At the rev-vdW-DF2 level, CH3CH2CHCH2* → CH3CHCHCH2* + H* on Rh(100) (remark: not checked against measurements) shows a reaction energy (each species adsorbed separately) of -0.50 eV. At the optB88-vdW//rev-vdW-DF2 level, AlI3* + CuI* → AlI4* + Cu* over Al/Cu-terminated η2-CuAl(001), axes labelled so that b < c < a (remark: this method puts whole depositions too far uphill) shows a reaction energy (each species adsorbed separately) of 0.34 eV. According to RPBE//r2SCAN+rVV10, the reaction NH2* → NH* + H* (decomposition of an adsorbed fragment; the group's H moves to a surface C atom that is two bonds from its site) at two neighbouring top atoms (C-NH2 and bare C) on otherwise H-covered diamond(111) (0.88 nm² cell) (remark: not checked against measurements) has a reaction energy of 0.05 eV. According to RPBE//rev-vdW-DF2, the reaction SiCH3* + H* → CH4* + Si* on Si-terminated HfSi(210) (axes b < c < a) (remark: not checked against measurements) has a reaction energy (each species adsorbed separately) of -0.48 eV.